Crystal  Symmetry  Case  Method  Remark  Result
Pt₂S₂SeTe  P2₁/m  Cl incorporated on the S sublattice (site 1 of 2), 1 in every 8 substituted  MACE-MPA-0+D3(BJ) (machine-learned potential)  -  energy of substitution 0.30 eV
CoTa₂Si₂  C2/m  Mn incorporated on the Co sublattice, 1 in every 6 substituted  PBEsol  -  density of states within about 0.4 eV of the Fermi energy 0.537 states/eV per atom
Ca2MgAu3Al4  C222  -  OFR2  -  density of states within about 0.4 eV of the Fermi energy 0.492 states/eV per atom
VNbTi  P4/nmm  -  PBEsol  -  lowest q = 0 optical phonon frequency ν_opt (minus sign if imaginary) 71.84 cm⁻¹
TiSi3O8  P3  neutral Si interstitial, 36-atom cell, from the pure elements  r2SCAN+D3(BJ)  -  E_form 3.14 eV
Ag₇CuRh  Imm2  -  HSE06  -  calculated electronic band gap 0.00 eV
Ga₃PtSc₂YGe₂  Amm2  -  PBEsol  -  density of states within about 0.2 eV of the Fermi energy 0.464 states/eV per atom; Hill shear modulus 46.10 GPa; Young's modulus (Voigt–Reuss–Hill average) 119.9 GPa; Voigt-Reuss-Hill Poisson ratio ν_VRH 0.301; longitudinal sound speed in the polycrystalline material 4.636 km s⁻¹; isotropic aggregate VS 2.475 km s⁻¹
ReWTaS₆  Cm  -  vdW-DF2  -  cell volume per atom 20.3 A^3/atom
MoWTa₂S₈  P3m1  Cl incorporated on the S sublattice (site 6 of 8), 1 in every 32 substituted  optB88-vdW  doubtful: the cells may differ in a second way, such as a distortion that only some of them made, so their differences needn't come from the stated change  density of states within about 0.4 eV of the Fermi energy 0.372 states/eV per atom
CuAuK₄As₂  C2/m  -  r2SCAN  -  unit-cell parameter a 7.636 Å; unit-cell parameter b 9.982 Å; c-axis length 5.964 Å; mass density 4.141 g cm⁻³; nearest-neighbor distance averaged over all atoms 2.880 Å; β angle of the conventional unit cell 91.35 degrees
Cu₇MgAu₆  Amm2  -  PBEsol  -  cell volume per atom 14.2 A^3/atom
Zn₄HgS₂Te₃  R3m  (112̄0) surface, 6.2 Å thick  HSE06  doubtful: it includes the strain energy of another functional's geometry  surface energy per unit area 0.18 J/m^2